orthorhombic BiGaO3 (Pcca) / r2SCAN / Frohlich parameter (hole): 4.2 / Fröhlich α for electrons: 2.1
monoclinic NbO2 (P2_1/c) / r2SCAN / Frohlich parameter (hole): 1.4 / Fröhlich α for electrons: 0.72